Within DFT (LDA), AgCu2Al intermetallic (#160) is found to have an electronic density of states near the Fermi level (within about 0.2 eV) of 0.272 states/eV per atom. Within DFT (r2SCAN), Ca2CeWS6 (calcium cerium tungsten sulfide) (#123) (remark: doubtful) is found to have an electronic density of states near the Fermi level (within about 0.2 eV) of 0.342 states/eV per atom and a maximum atom-resolved spin moment of 1.190 μB. IrCu2Al intermetallic (#123) was studied in DFT (LDA), where its electronic density of states near the Fermi level (within about 0.2 eV) equals 0.554 states/eV per atom and its mean Fermi speed equals 4.216 10⁵ m/s. Within DFT (LDA), titanium dichloride (#164) (at 1 GPa) is found to have an electronic density of states near the Fermi level (within about 0.2 eV) of 0.651 states/eV per atom. ordered W0.5Mo0.5Co (#65) was studied in AM05, where its electronic density of states near the Fermi level (within about 0.2 eV) equals 0.614 states/eV per atom and its mean Fermi speed equals 4.799 10⁵ m/s. Within rev-vdW-DF2, TaSbCl (#156) is found to have an electronic density of states near the Fermi level (within about 0.2 eV) of 0.436 states/eV per atom and a mean Fermi speed of 5.225 10⁵ m/s. Within DFT (r2SCAN), L12 Pt3Ga (Pm-3m) is found to have an electronic density of states near the Fermi level (within about 0.2 eV) of 0.617 states/eV per atom. Within GFN1-xTB (tight binding), ordered Sn0.5Ge2.5C (#156) is found to have an electronic density of states near the Fermi level (within about 0.2 eV) of 0.492 states/eV per atom. ZnCNi3 (Pm-3m) (on the lattice of MgCNi3) was studied in DFT (LDA), where its electronic density of states near the Fermi level (within about 0.2 eV) equals 0.831 states/eV per atom and its maximum atom-resolved spin moment equals 0.000 μB. Within DFT (LDA), rock-salt zirconium monosulfide (#225) (remark: doubtful) is found to have an electronic density of states near the Fermi level (within about 0.2 eV) of 0.649 states/eV per atom and a mean Fermi speed of 8.392 10⁵ m/s. Within DFT (r2SCAN), InBNSb (#156) ((0001) in-plane biaxial strain of +2.4%, no out-of-plane cell relaxation) is found to have an electronic density of states near the Fermi level (within about 0.2 eV) of 0.124 states/eV per atom, a strain energy of 13.90 meV atom⁻¹ and a mean in-plane stress σ_∥ (positive = tensile) of 5.146 GPa. Pd3IrPt2Ge3 (palladium iridium platinum germanide) (#6) (ε_biax = -3% in the (010) plane) was studied in r2SCAN+rVV10, where its electronic density of states near the Fermi level (within about 0.2 eV) equals 0.264 states/eV per atom.